Computed values

rutile TiO2 (space group P42/mnm) / GGA-PBEsol (remark: doubtful: it includes the strain energy of another functional's geometry) / energy per atom referenced to the P3121 structure -150.5 meV atom⁻¹